DD-RSH-CAM run on alpha-trisilicon tetranitride, Be_Si, Wyckoff 6c, CN = 4 (N), d_avg = 1.73 Å finished: Be–N nearest-neighbour bond length for charge 0 = 1.68 Å, Δr(Be) from the lattice site, q = 0 = 0.08 Å, Be–N nearest-neighbour bond length for charge -1 = 1.70 Å, Δr(Be) from the lattice site, q = -1 = 0.09 Å, Be–N nearest-neighbour bond length for charge -2 = 1.73 Å, Δr(Be) from the lattice site, q = -2 = 0.01 Å